Simulation summary

r2SCAN+rVV10 gives RbC6F (P-3m1) a formation energy per atom of -0.7 eV atom⁻¹.